revTPSS run on La2In3AgS8 (Imm2, No. 44) (remark: doubtful: it includes the strain energy of another functional's geometry) finished: La5AgS8–In5AgS8 mixing energy (F-43m endmembers as reference) = 61.80 meV per atom